Cmmm Nb5B6(010) on R-3m Bi2Te3(0001) | r2SCAN+rVV10 (remark: this method failed a lab check: work of separation) | work of separation: 2.42 J/m²
SrF2(110) [Fm-3m]/SiO2(100) [I-42d] junction, fit 3 | r2SCAN+rVV10 | shortest distance across: 1.61 Å
Pt(111) on TiO2-terminated cubic perovskite-type BaTiO3(001) | r2SCAN+rVV10 | spacing: 2.24 Å
Ti5Al2C3(0001) [R-3m]/WC(10-10) [P-6m2] junction, fit 3 | r2SCAN+rVV10 | work of separation: 5.78 J/m² | shortest distance across: 2.04 Å | contact potential: -0.694 eV